compound, case, functional, remark, "IS energy referenced to the separated reactants, neutral dangling bond and gas-phase H2O [eV]", energy of the transition state with respect to the neutral dangling bond plus free H2O [eV], relative energy of the final state (zero: separated neutral dangling bond and H2O gas molecule) [eV]
Ge dangling bond backed by two Si and one Ge near the interface of SiO2 on relaxed Si0.5Ge0.5(001), "0.5 Å into the Si0.5Ge0.5 from interface 2, total charge 0, reaction: Ge• + H2O → Ge-OH + H", r2SCAN, "one path at one site in one model; the released atom ends up bonded, not free; not checked against measurements", -0.20, 0.98, 0.12